* LaRuFeP₂ (I-4m2, tetragonal): HSE06 density of states within about 0.4 eV of the Fermi level 0.384 states/eV per atom
* Co₇Al (Fm-3m, cubic), neutral vacancy on the Al sublattice (VAl), periodic cell with 32 atoms: HSE06 (remark: doubtful: the cells may be in different spin or electronic states, so their differences needn't come from the stated change) density of states within about 0.4 eV of the Fermi level 0.344 states/eV per atom, spin polarisation near the Fermi level -32.95 %, net spin moment of the cell 51.27 μB, largest spin moment on one atom 2.036 μB
* Au₃Ag₂In₃ (P6₃/mcm, hexagonal): SOGGA density of states within about 0.4 eV of the Fermi level 0.279 states/eV per atom
* LuPdSn (P31m), neutral Lu interstitial, 27-atom cell: r²SCAN density of states within about 0.4 eV of the Fermi level 0.371 states/eV per atom
* Fe2Co5Si (Pbam): LDA density of states within about 0.4 eV of the Fermi level 0.946 states/eV per atom, spin polarisation near the Fermi level -24.86 %, largest spin moment on one atom 2.510 μB
* AgMn₃N (P4̄m2), neutral antisite N on the Ag sublattice, supercell size: 30 atoms: r²SCAN density of states within about 0.4 eV of the Fermi level 0.470 states/eV per atom, net spin moment of the cell 0.071 μB, largest spin moment on one atom 3.587 μB
* ZrTa₂N₄ (Cmcm, orthorhombic): GGA-PBEsol density of states within about 0.4 eV of the Fermi level 0.376 states/eV per atom
* HfN (P63/mmc), neutral Hf vacancy, 36-atom cell: GGA-PBEsol density of states within about 0.4 eV of the Fermi level 0.246 states/eV per atom
* W₂Ag₂CuAl₃ (P4mm, tetragonal), Ti incorporated on the W sublattice (TiW) (next to 4 Ag, 4 Al and 4 Cu), 1 in every 8 substituted: r²SCAN density of states within about 0.4 eV of the Fermi level 0.587 states/eV per atom
* PdTe (R-3m), As substituting for Te, 1 in 14: LDA density of states within about 0.4 eV of the Fermi level 0.509 states/eV per atom
* Ba₂WAlO₆ (I4/mmm, tetragonal), neutral vacancy on the O sublattice (VO), periodic cell with 30 atoms: GGA-PBEsol density of states within about 0.4 eV of the Fermi level 0.464 states/eV per atom
* Mg₂YPd₅ (I4/mmm, tetragonal), neutral vacancy on the Pd sublattice (VPd) (next to 4 Mg, 6 Pd and 2 Y), periodic cell with 32 atoms: r²SCAN density of states within about 0.4 eV of the Fermi level 0.334 states/eV per atom